First-principles data

* ZrHfSb in I4/mmm, no. 139: DFT (r2SCAN) hyperbolic spectral bandwidth Δ(ħω) 0.00 eV, average interband contribution to Im(ε) in the 800–2500 nm range 30